First-principles data

(2×2)-O/Ru(0001) (0.25 ML, hcp hollow), surface Ru atom (bonded to 9 Ru, and to F of the adsorbate; 1.2 Å below the adsorbate-free surface's top heavy atom) beside intact adsorbed BF3, θ = 0.99 nm⁻² by r2SCAN+rVV10 → min. Ru-Ru bond distance 2.57 Å, longest Ru–Ru bond 2.75 Å, Ru–F(ads) bond length 2.27 Å
Ta [Im-3m], free-standing 1.24 nm diameter [111] nanowire, 19 atoms per repeat, 300 K, current along the wire by PBEsol + non-self-consistent spin-orbit coupling on rescaled r2SCAN geometries (remark: not checked against measurements; functionals differ widely on its moments) → G_ball (ΔEF = -0.2 eV) 12.2 G₀, G_ball (ΔEF = -0.1 eV) 14.2 G₀, G_ball (ΔEF = +0.1 eV) 12.8 G₀, G_ball (ΔEF = +0.2 eV) 12.6 G₀
InGaZnO4 (amorphous, quench rate = 3 K/ps), O atom (bonded to 2 In and 1 Zn; 3.43 Å from the defect) at interstitial H (charge +1; as a hydroxyl; nearest metals In at 2.6 Å, Zn at 2.6 Å, In at 2.6 Å, Ga at 2.7 Å and Zn at 2.9 Å) by DFT (r2SCAN) (remark: not checked against measurements; a learned potential made the glass; includes a lasting rearrangement of the glass; without the cell's charged background, about 0.2 eV higher per unit of positive charge; with the core hole its sign may differ) → initial-state O 1s core-level shift (CLS) from the mean O binding energy in the defect-free film -0.51 eV, initial-state oxygen 1s core-electron binding energy minus that of the same atom without the defect 0.05 eV
interstitial H in amorphous In-Ga-Zn oxide (In:Ga:Zn = 2:2:1), 168-atom sample no. 7, Fermi level at the conduction band minimum, against ½H2 by hybrid DFT (HSE06) (remark: a learned potential made the glass; not checked against measurements) → formation energy of the most favorable site in the +1 charge state -1.01 eV, formation energy of the charge -1 defect at its most stable site, with only hydrides counted in the -1 state 0.73 eV